{"formula": "Sn_B defect in a freestanding h-BN monolayer", "xc": "rev-vdW-DF2", "remark": "depends on the cell's size; not checked against measurements", "formation energy when neutral (from α-Sn and α-B) [eV]": 5.78}
{"formula": "Ti on Se's site in free-standing monolayer 2H-MoSe2", "xc": "hybrid DFT (HSE06)", "remark": "not checked against measurements", "formation energy when neutral (from hcp Ti and solid Se) [eV]": 2.37}
{"formula": "adatom of H on free-standing monolayer WSe2 (2H) under 4% biaxial tension", "xc": "r2SCAN+rVV10", "remark": "depends on the cell's size; the same atoms are lower as another defect; not checked against measurements", "neutral defect formation energy referenced to H₂ gas [eV]": 1.65}
{"formula": "Cu adatom on free-standing monolayer 2H-MoS₂", "xc": "hybrid DFT (HSE06)", "remark": "not checked against measurements", "zero-charge defect formation energy, bulk fcc copper reservoir [eV]": 2.12}
{"formula": "Sn on Hf's site in free-standing monolayer 1T-HfS2", "xc": "rev-vdW-DF2", "remark": "not checked against measurements", "formation energy when neutral (from α-Sn and hcp Hf) [eV]": 4.12}
{"formula": "substitutional Fe on the W site with an adjacent H adatom in freestanding single-layer 2H-WS₂", "xc": "hybrid DFT (HSE06)", "remark": "a hybrid suits the metal reservoir poorly; not checked against measurements", "formation energy when neutral (from bcc Fe, H2 gas and bcc W) [eV]": 3.71}
{"formula": "Sn-substitutional In in freestanding ML 1T-SnS₂", "xc": "rev-vdW-DF2", "remark": "a lower bound, as the guest's own compounds aren't counted; not checked against measurements", "E^f[D^0] at the Sn-rich limit, with solid In as the In reservoir [eV]": 0.87, "E^f[D^0] at the S-rich limit, with solid In as the In reservoir [eV]": -0.24}
{"formula": "In-substitutional B in freestanding ML InSe", "xc": "rev-vdW-DF2", "remark": "a lower bound, as the guest's own compounds aren't counted; not checked against measurements", "formation energy E_f of the neutral defect in the In-rich limit, relative to alpha-B [eV]": 1.70, "formation energy E_f of the neutral defect in the Se-rich limit, relative to alpha-B [eV]": 0.81}
{"formula": "Se-substitutional Ge in freestanding ML 1T-PtSe₂", "xc": "rev-vdW-DF2", "remark": "not checked against measurements", "formation energy when neutral (from diamond-structure Ge and solid Se) [eV]": 1.04}
{"formula": "In_Mo defect in a free-standing 2H-MoTe₂ monolayer", "xc": "hybrid DFT (HSE06)", "remark": "not checked against measurements", "formation energy when neutral (from solid In and bcc Mo) [eV]": 3.18}
{"formula": "single tin atom adsorbed on a suspended GaS monolayer", "xc": "hybrid DFT (HSE06)", "remark": "not checked against measurements", "formation energy in the 0 charge state from α-Sn [eV]": 2.67}
{"formula": "Y replacing one Pd atom in isolated 1L pentagonal PdSe₂", "xc": "hybrid DFT (HSE06)", "remark": "a hybrid suits the metal reservoir poorly; a lower bound, as the guest's own compounds aren't counted; not checked against measurements", "E_f(q = 0), Se-rich, μ_Y = μ(hcp Y) [eV]": -2.88, "E_f(q = 0), Pd-rich, μ_Y = μ(hcp Y) [eV]": -1.57}
{"formula": "Ni adsorbed on free-standing monolayer 1T-ZrS₂", "xc": "r2SCAN+rVV10", "remark": "not checked against measurements", "zero-charge defect formation energy, bulk fcc nickel reservoir [eV]": 0.34}